Calculated properties

Compound, Space group, System, Functional, Remark, Surface energy γ [J m-2]
LaTl5Te4 (010) surface, C2/m, slab thickness = 6.9 Å, GGA-PBEsol, -, 0.34
Sc5GaN6 (010) surface, C2/m, slab thickness = 9.4 Å, MACE-MPA-0 (machine-learned potential), -, 2.35
Bi3Se3O, P63/m, "(0001) surface, 6.0 Å film", HSE06, doubtful: it includes the strain energy of another functional's geometry, 0.20
BaYBi (001) surface, I4/mmm, slab thickness = 9.1 Å, PET-OMAD-S (machine-learned potential), -, 0.17
BaAuGe (11-20) surface, P-6m2, slab thickness = 6.7 Å, PET-OMat-S (machine-learned potential), -, 0.60
Li5CuO4 (100) surface, C2/m, slab thickness = 4.5 Å, TM, doubtful: it includes the strain energy of another functional's geometry, 1.74
Ta5Pd (101) surface, P4/mmm, slab thickness = 12.4 Å, HSE06, doubtful: it includes the strain energy of another functional's geometry, 2.66
Sc4RhPd2Ga (10-10) surface, R-3m, slab thickness = 6.7 Å, MACE-MPA-0 (machine-learned potential), -, 1.30
Al2BP3 (100) surface, Imm2, slab thickness = 5.4 Å, HSE06, -, 1.06
GaAlTe3, Cc, "(010) surface, 12.6 Å film", r²SCAN, -, 0.35
Y2SnTe4 (001) surface, C2/m, slab thickness = 20.3 Å, r2SCAN+D3(BJ)-ATM, doubtful: it includes the strain energy of another functional's geometry, 0.99
MgPb3S2Se2 (10-10) surface, R-3m, slab thickness = 3.6 Å, r2SCAN+rVV10, doubtful: it includes the strain energy of another functional's geometry, 0.57
MgZnS2, Pmc21, "(010) surface, 13.5 Å film", GGA-PBEsol, -, 0.58
Ag2Cu3 (10-11) surface, R-3m, slab thickness = 9.4 Å, r2SCAN+D4, -, 1.39
Y2NiZnO6, R-3, "(11-20) surface, 5.4 Å film", CHGNet 0.3.0 (machine-learned potential), -, 0.64
BeGeSb2, I-42d, "(110) surface, 10.3 Å film", HISS, doubtful: it includes the strain energy of another functional's geometry, 0.83